Crystal, Case, Functional, Remark, Initial-state ΔBE(O 1s) vs. the O mean in the defect-free film [eV], Initial-state O 1s core-level shift (CLS) from the same atom's binding energy in the pristine structure [eV]
"InGaZnO₄ (amorphous, quench rate = 3 K/ps)", "O atom (bonded to 3 Ga; 2.21 Å from the defect) at an O vacancy holding one H (charge -1; as H on metal; the missing O was bonded to 1 In, 1 Ga and 2 Zn; nearest metals Ga at 1.2 Å, Ga at 1.7 Å, Ga at 2.8 Å, Zn at 3.0 Å and In at 3.3 Å)", r2SCAN, "not checked against measurements; a learned potential made the glass; it may ionize in a larger cell; metals trap two of the electrons, and in HSE06 such forms are almost never as stable as charge +1; without the cell's charged background, about 0.2 eV higher per unit of positive charge; with the core hole its sign may differ", 0.11, -0.02